HSE06 on r2SCAN+rVV10 geometries predicts that Al substituting for Hf at the 180° domain wall on (100) in ferroelectric orthorhombic (Pca2_1) HfO₂ (with the tetragonal pattern reversed and the polar layers in register, charge -1, defect at (0, 0, 0) of the non-polar parent's cell, one defect per 51 Å² of wall, wall moving with oxygen crossing the cation plane) (remark: not checked against measurements; the wall slides freely from some places; uncorrected for its images' field, which can attract the wall) has a highest overall climb for the wall to pass the defect (easier direction) of 0.377 eV and a highest overall climb for the wall to pass the defect (harder direction) of 0.532 eV.

GGA-PBEsol gives TaB (space group Cmcm) (r2SCAN structure, axes c < a < b) a mean Fermi velocity of 7.48 ×10⁵ m/s.

r²SCAN predicts that an O atom (bonded to 1 Ga and 3 Zn at 1.97 to 2.11 Å) in a-InGaZnO (In:Ga:Zn = 4:2:3) (defect-free, quenched sample 5) (remark: such values missed their lab check; a learned potential made the glass) has a quadrupole coupling C_Q of ¹⁷O of 4.35 MHz and a field-gradient asymmetry η of 0.21.

DFT-LDA gives wz-GaN with a cation-site La concentration of 4.17% (stress-free, one quasi-random Ga46La2N48 cell, uniform polarization reversal through the layered hexagonal structure) (remark: not checked against measurements) a switching barrier of 460.7 meV per formula unit, an energy of the reversed state relative to the start, with the dopants left in place of 0.0 meV per formula unit and a spontaneous polarization (half the charge switched along c) of 133.3 μC/cm².

ωB97M-V/SMD//B3LYP-D4 predicts that the reaction H₂O₂ + V(O)(OH)₂(OV(O)(OH)₂) → V(O)(OH)₃ + V(O)(OH)₂(OOH) in aqueous solution (undissociated molecules at 1 mol/L in pure water, no explicit solvent) (remark: checked against only a few measurements) has a Gibbs energy of reaction at 25 °C of 6.6 kJ/mol and an electronic energy of reaction of 9.8 kJ/mol.

GGA-PBEsol gives Ir(111) with Ge in a quarter of its top layer (remark: the added element's arrangement is assumed) a work function of 5.21 eV.

rev-vdW-DF2 predicts that N₂H₄* dissociation to 2 NH₂* on W(110) has a N-N distance in the transition state (breaking bond) of 1.78 Å, a magnitude of the transition state's imaginary frequency (rigid slab) of 575 cm-1, a net Bader charge on the adsorbate in the transition state of -0.19 e and a zero-point correction to the forward barrier of -0.10 eV.

LAK on r2SCAN geometries gives an In atom (bonded to 5 O; to 6 O without the defect; 3.11 Å from the defect) at an O vacancy holding one H (charge +1; as H on metal; the missing O was bonded to 2 In and 2 Zn; nearest metals Zn at 1.8 Å, In at 2.2 Å, Zn at 2.6 Å, In at 3.1 Å and Ga at 3.1 Å) in a-InGaZnO (In:Ga:Zn = 3:1:1) (remark: such values missed their lab check, which had only other elements; a learned potential made the glass) a quadrupole coupling C_Q of ¹¹⁵In of 254 MHz.

r2SCAN+rVV10 gives an inhibitor layer of pinacolborane (bound by HBpin + H* → BC6H12O2* + H2) on amorphous Si₃N₄ with 4.3×10¹⁴ cm⁻² NH₂ and 4.3×10¹⁴ cm⁻² NH (1.16 nm² cell, 0.9 molecules per nm²) (remark: one patch of a glass that a learned potential made; the slab has a lower form) a highest occupied level of the slab (relative to vacuum) of -4.36 eV and a lowest unoccupied level of the slab (relative to vacuum) of -0.60 eV.

ωB97M-V/C-PCM//B3LYP-D4 gives Si–Si bond rupture on H₂O attack in aqueous medium (silicon represented by the cluster SiH(SiH₃)F–SiH₃) (3 further explicit waters, in pure water, associative path) (remark: this method missed its lab check) a Gibbs energy barrier at 25 °C (largest rise from the reactants or any minimum reached first) of 102.5 kJ/mol and a log10 of the Eyring rate per bond in s⁻¹ (25 °C, in pure water) of -5.2.

LC-ωPBE-D3(BJ)/SMD//B3LYP-D4 gives the [In(OH)₃-OSi(OH)₃]⁻ + HF₂⁻ reaction (In–O bond cleavage, aqueous, cluster model of In silicate) (3 further explicit waters, etchant at 1 mol/L, a path on which the metal first binds the new group) (remark: this method missed its lab check; the change with temperature is unreliable; continuum solvation is poor at so high a charge; the metal has fewer neighbors than in many solids, so may react far more easily than its film; the metal may hold too few waters; ωB97M-V's barriers on metals are below measured ones; forms with a further bridge, which can be much lower, were left out) a log10 of the Eyring rate per bond in s⁻¹ (80 °C, 1 mol/L of etchant) of 8.9.

CCSD(T)//ωB97X-D3(BJ) predicts that the gas-phase ion-pair formation e⁻ + AlOCl → AlCl⁺ + O⁻ + e⁻ (remark: not checked against measurements) has a thermochemical threshold energy at 0 K of 12.19 eV.

B3LYP-D4/C-PCM predicts that the aqueous Ti(OH)₃-OTi(OH)₃ + H₂SO₄ reaction (Ti–O cleavage, TiO₂ cluster model) (3 further explicit waters, etchant at 1 mol/L, its parts already together, a path on which the metal first binds the new group) (remark: this method missed its lab check; a lower path may exist; the metal has fewer neighbors than in many solids, so may react far more easily than its film; the metal may hold too few waters; ωB97M-V's barriers on metals are below measured ones; forms with a further bridge, which can be much lower, were left out) has a Gibbs energy rise at 25 °C (between the two points that set ωB97M-V's barrier) of 43.6 kJ/mol.

GGA-PBEsol predicts that HfSn₂ intermetallic (space group P6₂22, no. 180) (r2SCAN structure) has a ballistic conductance per area (across the (0001) plane) of 0.416 ×10¹⁵ S/m², a ballistic conductance per area (across the (10-10) plane) of 0.483 ×10¹⁵ S/m², a ballistic conductance per area (across the (11-20) plane) of 0.486 ×10¹⁵ S/m² and a ballistic conductance per area (across the (10-11) plane) of 0.466 ×10¹⁵ S/m².

harmonic transition-state theory on RPBE//rev-vdW-DF2 gives the reaction AlH(N(CH3)3)* → AlH* + N(CH3)3* on Al/Ir-terminated IrAl(110) (remark: a bond is so stretched that an adsorbate may be little more than its pieces; the saddle has no imaginary mode on a rigid slab) a log10 of the forward rate constant in s⁻¹ (200 °C) of 2.5, a log10 of the forward rate constant in s⁻¹ (300 °C) of 4.2 and a log10 of the forward rate constant in s⁻¹ (400 °C) of 5.4.

RPBE//rev-vdW-DF2 gives the reaction Ni(dmap)2(g) + H2(g) → Ni(s) + 2 CH3CHCHN(CH3)CH3(g) + 2 H2O(g) (dmap: 1-dimethylamino-2-propoxide) (remark: this method missed its lab check, putting depositions too far uphill) an electronic reaction energy of -1.01 eV, a reaction free energy with each gas at 1 bar (200 °C) of -3.15 eV, a reaction free energy with each gas at 1 bar (300 °C) of -3.59 eV and a reaction free energy with each gas at 1 bar (400 °C) of -4.02 eV.

HSE06 on r2SCAN geometries predicts that an O atom (bonded to 2 In and 1 Ga; 2.62 Å from the defect) at interstitial H (charge -1; as H on metal; nearest metals In at 1.9 Å, Zn at 1.9 Å, In at 2.3 Å, Ga at 3.1 Å and In at 3.3 Å) in InGaZnO₄ (amorphous, low density, 4.75 g/cm³) (remark: such values missed their lab check; a learned potential made the glass; usually not the lowest form at this charge; includes a lasting rearrangement of the glass) has a quadrupole coupling C_Q of ¹⁷O of 4.34 MHz.

r2SCAN+rVV10 with HSE06 band edges predicts that vanadium (V, which isn't a vacancy) on Sb's site in rhombohedral Sb2Te3 (space group R-3m) (remark: a further charge may be stable; this method missed its lab check) has a highest stable charge of 0.00 e and a lowest stable charge of -1 e.

r2SCAN+rVV10 gives a Ta atom (in C8H24N4Ta; bonded to 4 N, and to O of the surface) of the adsorbed product of the step O-H* + Ta(NMe2)5 → O-Ta(NMe2)4* + HNMe2 on hydroxylated α-Al2O3(0001), with 15.3 bridging OH per nm² (coverage 0.73 per nm²) (remark: the product may have lower forms) a shortest bond length Ta-N of 1.99 Å, a longest bond length Ta-N of 2.13 Å, a bond length Ta-O (to the surface) of 1.87 Å and a height above the adsorbate-free surface's top heavy atom of 2.3 Å.

rev-vdW-DF2//r2SCAN+rVV10 gives the ligand transfer F* + Zn(CH3)2 → CH3* + ZnF(CH3), which hands CH3 to a top Si atom (originally bonded to 3 O and 1 F) on (101) surface of α-cristobalite SiO₂ with 4.9 F/nm² (1.63 nm² cell) (remark: r2SCAN+rVV10 missed its lab check on barriers) an activation barrier (from the adsorbed state) of 1.28 eV, a transition-state energy (relative to the separated reactants) of 1.02 eV, a reverse barrier (from the adsorbed products) of 1.23 eV and an overall barrier (largest rise from any state to a later one, desorption included) of 1.28 eV.

CCSD(T)//ωB97X-D3(BJ) predicts that the gas-phase electron-impact dissociative ionization Ga(O₂CH) + e⁻ → Ga⁺ + O₂CH + 2e⁻ (remark: not checked against measurements) has a thermochemical threshold energy at 0 K of 10.87 eV.

transition-state theory on rev-vdW-DF2//r2SCAN+rVV10 gives bis(ethylcyclopentadienyl)ruthenium adsorbed on a full inhibitor layer of acetic acid (bound by AcOH → C2H3O2* + ½ H2; 6.8 per nm²), less one molecule per cell, on clean (0001) facet of Co (1.47 nm² cell) (remark: not checked against measurements; with estimated vibrations) a log10 of the rate constant of molecular desorption in s⁻¹ (150 °C) of 9.4, a log10 of the rate constant of molecular desorption in s⁻¹ (250 °C) of 11.1 and a log10 of the rate constant of molecular desorption in s⁻¹ (350 °C) of 12.3.

HSE06 ΔSCF on r2SCAN+rVV10 geometries predicts that a surface Al atom (bonded to F and 3 N; 1.7 Å below the adsorbate-free surface's top heavy atom; one of 3 alike) beside reacted AlCl3 (split into AlCl2 (on Al and F) and Cl (on Al)) on AlN(0001) slab with three F adatoms per four first-layer Al atoms (coverage 1.00 per nm²) (remark: its lab check passed, but had no case like this; the slab has an unscreened polarization field; the slab's own field lowers the top's lines by roughly 0.55 eV against the substrate's; its calibration, in a metal, may not carry over; other products may be lower) has a core-level Al 2p3/2 binding energy (from the vacuum level of the adsorbate-free surface, calibrated to one measured line) of 79.69 eV.

r2SCAN+rVV10 predicts that La in place of Zr paired with a vacancy of O at the 180° domain wall on (100) in polar orthorhombic (Pca21) ZrO2 (with the tetragonal pattern reversed and the polar layers in register, charge +1, defect at (0, 0, 0) and (0.25, -0.25, 0.25) of the non-polar parent's cell, 3-fold O site, one defect per 51 Å² of wall) has a shortest bond of La (at its best place at the wall) of 2.22 Å, a Bader charge of La (at its best place at the wall) of 2.13 e, a shortest bond of La (in its preferred domain) of 2.19 Å and a Bader charge of La (in its preferred domain) of 2.11 e.

RPBE gives interstitial H at the (103)[010] symmetric tilt grain boundary in C11b MoSi2 (one solute atom per 0.99 nm²) (remark: not checked against measurements) a Rice-Wang change in the work of separation per solute atom (negative if embrittling) (solute at its most stable site on either fracture surface) of -1.31 eV.

PBEsol ΔSCF on r2SCAN+rVV10 geometries predicts that a Hf atom (in C6H18HfN3; bonded to 3 N, and to 2 O of the surface) of reacted Hf(NMe2)4 (split into C6H18HfN3 (on Mo and O) and C2H6N (on Mo)) on Mo(110)-(2×1) with 0.5 ML of O in threefold hollow sites (coverage 0.89 per nm²) (remark: its lab check passed, but had no case like this; its calibration, in a metal, may not carry over; other products may be lower; less sure for a transition metal in a compound) has a core-level Hf 4f7/2 binding energy (from the Fermi level, calibrated to one measured line) of 15.26 eV.

r2SCAN+rVV10 with HSE06 band edges predicts that interstitial O (Oᵢ) in InP (indium phosphide) (remark: a further charge may be stable; a lower state may be missing) has an only stable charge of 0.00 e.

PBE0-D3(BJ)/SMD//B3LYP-D4 predicts that Si-N bond breaking by HF(aq) in a cluster model of polysilazane or H-rich silicon nitride (SiH₂(NH₂)-NHSiH₃) (3 further explicit waters, etchant at 1 mol/L, associative path) (remark: this method missed its lab check; in ωB97M-V/SMD it lies below a neighboring minimum, so is no barrier from that side) has a Gibbs energy of the third transition state relative to the separated reactants (Si-N breaks, 25 °C) of -39.0 kJ/mol.

LAK on r2SCAN geometries gives an O atom (bonded to 2 In and 1 Ga; 3.10 Å from the defect) at interstitial H (charge +1; as a hydroxyl; nearest metals Ga at 2.3 Å, Ga at 2.4 Å, Ga at 2.5 Å, Ga at 2.8 Å and Ga at 3.4 Å) in amorphous In-Ga oxide (In:Ga = 1:5) (remark: such values missed their lab check; a learned potential made the glass; includes a lasting rearrangement of the glass) a quadrupole coupling C_Q of ¹⁷O of 3.47 MHz.

r²SCAN predicts that an O atom (bonded to 4 In at 2.08 to 2.24 Å) in a-InGaZnO (In:Ga:Zn = 10:1:1) (defect-free, quenched sample 4) (remark: such values missed their lab check; a learned potential made the glass) has a quadrupole coupling C_Q of ¹⁷O of -3.35 MHz and a field-gradient asymmetry η of 0.04.

rev-vdW-DF2 gives the band of the bend of OH bonded to two Hf (the lower in wavenumber of 2 such; one mode per cell) at the reacting site before the step Mo(CO)6 → Mo(CO)5* + CO on hydroxylated monoclinic HfO2(-111), with 2.3 terminal OH and 2.3 bridging OH per nm² (1.3 nm² cell) (remark: such values missed their lab check in r2SCAN+rVV10) a harmonic wavenumber of 946 cm-1.

r2SCAN+rVV10 predicts that the reaction NH3(g) → NH2* + H* (dissociative adsorption) at neighbouring atoms of two dimers in one row (bare Ge and bare Ge) on clean Si(001)-(2×1) (2.36 nm² cell) has a zero-point correction to the transition-state energy (relative to the separated reactants) of -0.06 eV.